DFT results

compound  symmetry  theory  remark  result
Mg3Co2Sc2O8  C2/m  HSE  -  largest atomic magnetic moment 2.60 μ_B; saturation magnetic polarisation Js 0.00 T; E(lowest non-FM order) − E(FM) -82 meV per magnetic atom
WNi₉Zn₂  I4/mmm  r²SCAN  the magnetic order is undecided  largest atomic magnetic moment 0.59 μ_B; saturation magnetic polarisation Js 0.00 T; magnitude of the spin polarization at the Fermi level 0.00 %; E(lowest non-FM order) − E(FM) -2 meV per magnetic atom
TiTa₂Tl  P4/nmm  r²SCAN  -  largest atomic magnetic moment 0.79 μ_B; saturation magnetic polarisation Js 0.00 T; magnitude of the spin polarization at the Fermi level 0.00 %; E(lowest non-FM order) − E(FM) -18.6 meV per magnetic atom
Y₂Be₂MnSi₂O₁₀  P2₁/c  r²SCAN+U  the magnetic order is undecided  largest atomic magnetic moment 4.17 μ_B; saturation magnetic polarisation Js 0.00 T; E(lowest non-FM order) − E(FM) 0.0 meV per magnetic atom
In2CrTe4  P-3m1  r²SCAN+rVV10  the magnetic order is undecided  largest atomic magnetic moment 3.73 μ_B; saturation magnetic polarisation Js 0.20 T; magnitude of the spin polarization at the Fermi level 67 %; E(lowest non-FM order) − E(FM) 0.0 meV per magnetic atom
Ni2RhPt  P4/mmm  r²SCAN  -  largest atomic magnetic moment 0.98 μ_B; saturation magnetic polarisation Js 0.71 T; magnitude of the spin polarization at the Fermi level 64 %; E(lowest non-FM order) − E(FM) 23 meV per magnetic atom
Sr₇CrTa₄V₄O₂₄  Pc  r²SCAN+U  -  largest atomic magnetic moment 3.00 μ_B; saturation magnetic polarisation Js 0.00 T; E(lowest non-FM order) − E(FM) -24 meV per magnetic atom
iron diboride  P6₃/mmc  r²SCAN  -  largest atomic magnetic moment 0.90 μ_B; saturation magnetic polarisation Js 0.00 T; magnitude of the spin polarization at the Fermi level 0.00 %; E(lowest non-FM order) − E(FM) -24 meV per magnetic atom
Fe₈TiO₁₄  R3  r²SCAN+U  -  largest atomic magnetic moment 3.96 μ_B; saturation magnetic polarisation Js 0.33 T; E(lowest non-FM order) − E(FM) -210 meV per magnetic atom
Ca₇Ag₂₄PdF₄₈  Cm  r²SCAN  the magnetic order is undecided  largest atomic magnetic moment 0.48 μ_B; saturation magnetic polarisation Js 0.07 T; magnitude of the spin polarization at the Fermi level 100 %; E(lowest non-FM order) − E(FM) 0.6 meV per magnetic atom
FeCoGa₆  Cmmm  GGA-PBEsol  -  largest atomic magnetic moment 0.36 μ_B; saturation magnetic polarisation Js 0.06 T; magnitude of the spin polarization at the Fermi level 9 %; E(lowest non-FM order) − E(FM) 7 meV per magnetic atom
LiCaMnV₂(PO₄)₃  Cc  r²SCAN+U  -  largest atomic magnetic moment 4.26 μ_B; saturation magnetic polarisation Js 0.00 T; E(lowest non-FM order) − E(FM) -45 meV per magnetic atom
MoSi₆₂N  R3m  r²SCAN  -  largest atomic magnetic moment 1.38 μ_B; saturation magnetic polarisation Js 0.00 T; E(lowest non-FM order) − E(FM) -4 meV per magnetic atom
Sn₇Ge₂₄TcTe₃₂  R3m  r²SCAN+rVV10  the magnetic order is undecided  largest atomic magnetic moment 0.79 μ_B; saturation magnetic polarisation Js 0.01 T; E(lowest non-FM order) − E(FM) 1 meV per magnetic atom
YbCo₇F₁₆  C2  r²SCAN+U  the magnetic order is undecided  largest atomic magnetic moment 2.70 μ_B; saturation magnetic polarisation Js 0.13 T; magnitude of the spin polarization at the Fermi level 100 %; E(lowest non-FM order) − E(FM) -10 meV per magnetic atom
V₈O₁₅  C2/m  r²SCAN  -  largest atomic magnetic moment 1.21 μ_B; saturation magnetic polarisation Js 0.46 T; magnitude of the spin polarization at the Fermi level 100 %; E(lowest non-FM order) − E(FM) 9 meV per magnetic atom
Zr₇VFeNi₇As₈  Pm  r²SCAN  -  largest atomic magnetic moment 2.21 μ_B; saturation magnetic polarisation Js 0.00 T; magnitude of the spin polarization at the Fermi level 0.00 %; E(lowest non-FM order) − E(FM) -55 meV per magnetic atom
TaWCoSn  I4/mmm  r²SCAN  -  largest atomic magnetic moment 1.11 μ_B; saturation magnetic polarisation Js 0.00 T; magnitude of the spin polarization at the Fermi level 0.00 %; E(lowest non-FM order) − E(FM) -45 meV per magnetic atom
Zr₄Mn₃Fe₃Ni₂  P-6m2  r²SCAN  -  largest atomic magnetic moment 3.16 μ_B; saturation magnetic polarisation Js 0.86 T; magnitude of the spin polarization at the Fermi level 9 %; E(lowest non-FM order) − E(FM) 4 meV per magnetic atom
CoPt2  I4/mmm  r²SCAN  -  largest atomic magnetic moment 2.26 μ_B; saturation magnetic polarisation Js 0.76 T; magnitude of the spin polarization at the Fermi level 45 %; E(lowest non-FM order) − E(FM) 39 meV per magnetic atom
NiWN₂  P6₃/mmc  r²SCAN  -  largest atomic magnetic moment 1.50 μ_B; saturation magnetic polarisation Js 0.00 T; magnitude of the spin polarization at the Fermi level 0.00 %; E(lowest non-FM order) − E(FM) -33 meV per magnetic atom
Pb₁₅RhS₃₂  P1  HSE  -  largest atomic magnetic moment 0.41 μ_B; saturation magnetic polarisation Js 0.01 T
LiGdHg10Se4S8  P1  r²SCAN+rVV10  the magnetic order is undecided  largest atomic magnetic moment 6.96 μ_B; saturation magnetic polarisation Js 0.13 T; E(lowest non-FM order) − E(FM) 0.0 meV per magnetic atom
V2Fe  I4/mmm  r²SCAN  -  largest atomic magnetic moment 2.25 μ_B; saturation magnetic polarisation Js 0.00 T; magnitude of the spin polarization at the Fermi level 0.00 %; E(lowest non-FM order) − E(FM) -12 meV per magnetic atom
CsCuNpSe₂S  Cmcm  r²SCAN  the magnetic order is undecided  largest atomic magnetic moment 3.03 μ_B; saturation magnetic polarisation Js 0.21 T; E(lowest non-FM order) − E(FM) 0.0 meV per magnetic atom
Al₄Cr₅Se₁₂  P2/m  r²SCAN+rVV10  the magnetic order is undecided  largest atomic magnetic moment 3.55 μ_B; saturation magnetic polarisation Js 0.45 T; magnitude of the spin polarization at the Fermi level 100 %; E(lowest non-FM order) − E(FM) 0.0 meV per magnetic atom
KNi₂₀N₄  P4/mmm  r²SCAN  the magnetic order is undecided  largest atomic magnetic moment 0.84 μ_B; saturation magnetic polarisation Js 0.32 T; magnitude of the spin polarization at the Fermi level 66 %; E(lowest non-FM order) − E(FM) 0.0 meV per magnetic atom
Li₂MgMnSc₂O₆  Fddd  r²SCAN+U  -  largest atomic magnetic moment 4.22 μ_B; saturation magnetic polarisation Js 0.00 T; E(lowest non-FM order) − E(FM) -2 meV per magnetic atom
Zr3NbAs4  Pm-3m  r²SCAN  -  largest atomic magnetic moment 1.14 μ_B; saturation magnetic polarisation Js 0.00 T; magnitude of the spin polarization at the Fermi level 0.00 %; E(lowest non-FM order) − E(FM) -88 meV per magnetic atom
NbMnCo₂  P4/mmm  r²SCAN  -  largest atomic magnetic moment 3.53 μ_B; saturation magnetic polarisation Js 1.32 T; magnitude of the spin polarization at the Fermi level 67 %; E(lowest non-FM order) − E(FM) 5 meV per magnetic atom
NaSr₅Zn₆O₁₂  Pmn2₁  r²SCAN  the magnetic order is undecided  largest atomic magnetic moment 0.10 μ_B; saturation magnetic polarisation Js 0.03 T; magnitude of the spin polarization at the Fermi level 53 %; E(lowest non-FM order) − E(FM) 1 meV per magnetic atom
MgCo₂Al₆O₁₂  I4₁/amd  r²SCAN+U  -  largest atomic magnetic moment 2.49 μ_B; saturation magnetic polarisation Js 0.00 T; E(lowest non-FM order) − E(FM) -7 meV per magnetic atom